rev-vdW-DF2 predicts that SiH2CH3 adsorbed on Si-terminated CoSi2(111) (remark: this method missed its lab check) has a formation energy (against CH4(g), SiH4(g) and H2(g)) of -0.63 eV. CCSD(T)//ωB97X-D3(BJ) gives gas-phase negative ion formation via e⁻ + CH3OO → OCH3⁻ + O (parent molecule: methylperoxyl radical) (remark: not checked against measurements) a thermochemical threshold energy at 0 K of 0.99 eV. PW6B95-D3(BJ)//ωB97X-D3(BJ) predicts that the gas-phase oxidative addition of HI to RhCl(CO) to form RhHClI(CO) (remark: the same calculation in ωB97M-V missed its lab check on activation energies) has an activation enthalpy at 298 K (from separated reactants, singlet path) of -46.3 kJ/mol. r2SCAN+rVV10//rev-vdW-DF2 gives the reaction Ti(C2H4)CpCl2* → TiCpCl2* + C2H4* on Al-terminated γ-TiAl(110) (remark: the same calculation in rev-vdW-DF2 missed its lab check; the slab's lower magnetic state isn't used) an activation barrier from the adsorbed reactant of 0.49 eV. r2SCAN-D4//PBE0-D3(BJ) predicts that the gas-phase reaction Ir(C5Me5)(cod) → Ir(C5Me5) + cod (cod: 1,5-cyclooctadiene) (remark: not checked against measurements) has a bond dissociation enthalpy at 298 K of 481.3 kJ/mol. HSE06-D3(BJ)//r2SCAN+rVV10 predicts that an inhibitor layer of (dimethylamino)trimethylsilane (bound by SiMe3(NMe2) → SiC3H9* + C2H6N*, opening a bond of the surface) on amorphous Si3N4 with 4.3 F and 4.3 NH per nm² (1.16 nm² cell) (remark: r2SCAN+rVV10 missed its lab check on layers' densities and losses; another form might fill its gaps; one patch of a glass that a learned potential made; the slab has a lower form; this layer may not form) has a saturation coverage (until sites run out or further molecules gain over 0.6 eV less than the first) of 0.9 molecules per nm². HSE06 (relaxed in HSE06) predicts that an O vacancy holding two H in amorphous InGaZnO4 (cooled at 270 K/ps) (mean over sites, Fermi level at the conduction band minimum, against ½O2 and ½H2) (remark: a learned potential made the glass; not checked against measurements) has a formation energy (charge +2) of 2.66 eV and a formation energy (charge 0) of 3.62 eV. r2SCAN+rVV10//rev-vdW-DF2 gives the reaction 9/2 Mo(s) + N2O(g) → 2 Mo2N(s) + 1/2 MoO2(s) (remark: not checked against measurements) an electronic reaction energy of -5.88 eV, a reaction free energy with each gas at 1 bar (200 °C) of -5.11 eV, a reaction free energy with each gas at 1 bar (300 °C) of -4.93 eV and a reaction free energy with each gas at 1 bar (400 °C) of -4.77 eV. HSE06 predicts that O at an interstitial site in amorphous In-Ga-Zn oxide (In:Ga:Zn = 10:1:1 at. ratio) (remark: a learned potential made the glass; not checked against measurements, and a related check on crystals missed) has a standard deviation over sites of the transition level (0/-2) of 0.17 eV and a standard deviation over sites of the transition level above valence band (0/-2) of 0.16 eV. r2SCAN+rVV10 predicts that (cyclopentadienyl)tris(dimethylamido)zirconium adsorbed on OH-terminated amorphous SiO2 (4.1 OH nm⁻²) (supercell area of 1.45 nm²) (remark: one patch of a glass that a learned potential made; the slab has a lower form) has a shortest distance from the molecule's N to the surface's H of 1.60 Å, an elongation of the molecule's most stretched Zr-N bond on adsorption of 4 % and a net Bader charge of the adsorbed molecule of 0.21 e. r2SCAN+rVV10//rev-vdW-DF2 gives the surface reaction NH3(ad) → NH2(ad) + H(ad) on ethylbenzene-modified Ru(0001) (1.3 molecules nm⁻²) (1.59 nm² cell, PhEt: ethylbenzene) (remark: the same calculation in rev-vdW-DF2 missed its lab check on clean surfaces' barriers; the clean surface's cell may differ in width) an energy of the transition state less that on the clean surface, both relative to the gas of 0.37 eV. a collision-limit estimate on r2SCAN-D4//PBE0-D3(BJ) gives the gas-phase reaction CoI(CO)4 → Co(CO)4 + I (remark: not checked against measurements) a log10 of an upper bound on the high-pressure rate constant in s⁻¹ (200 °C) of -0.3, a log10 of an upper bound on the high-pressure rate constant in s⁻¹ (300 °C) of 2.7 and a log10 of an upper bound on the high-pressure rate constant in s⁻¹ (400 °C) of 4.9. transition-state theory on r2SCAN+rVV10 predicts that the reaction Ru(tmm)(CO)3 → Ru(tmm)(CO)2* + CO* (Ru(tmm)(CO)3 = tricarbonyl(trimethylenemethane)ruthenium) at a full inhibitor layer of aniline (bound by aniline → aniline*; 1.8 per nm²), less one molecule per cell, on clean Pt(111) (1.67 nm² slab cell, gas phase at 10 Pa) (remark: not checked against measurements; the product can fall back, so it assumes a further step that takes 1 s; with estimated vibrations) has a log10 of the net rate per site in s⁻¹, ignoring competing reactions (150 °C) of 3.1, a log10 of the net rate per site in s⁻¹, ignoring competing reactions (250 °C) of 2.8 and a log10 of the net rate per site in s⁻¹, ignoring competing reactions (350 °C) of 2.6. r2SCAN+rVV10 predicts that the 6-cation-layer unsupported (110) slab of anatase TiO2 (space group I41/amd) (clean slab) (remark: not checked against measurements; the k-mesh can miss a band edge) has an electron affinity (from the bulk band edge, mean of both faces) of 4.64 eV. r2SCAN + transition-state theory with a kT/h prefactor gives a near-interface N dangling bond back-bonded to two Si for Si3N4 on Si(001) (1.6 Å into the amorphous Si3N4 from interface 1, total charge 0, reaction: N• + H2 → N-H + H) (remark: one path at one site in one model; the bonds that change differ from those named; not checked against measurements) a log10 of the zero-point-corrected forward rate per second (at 125 °C) of -1.5, a log10 of the zero-point-corrected forward rate per second (at 400 °C) of 4.6, a log10 of the zero-point-corrected reverse rate per second (at 125 °C) of 4.2 and a log10 of the zero-point-corrected reverse rate per second (at 400 °C) of 8.0. scalar-relativistic r2SCAN predicts that the Fe–Cd pair (neutral atoms, isolated) (energetically most favorable electronic state identified) has a highest occupied orbital energy (1.3 Å apart) of -3.79 eV, a highest occupied orbital energy (1.4 Å apart) of -3.57 eV, a highest occupied orbital energy (1.5 Å apart) of -3.85 eV, a highest occupied orbital energy (1.6 Å apart) of -3.92 eV, a highest occupied orbital energy (1.8 Å apart) of -4.06 eV and a highest occupied orbital energy (2 Å apart) of -4.17 eV.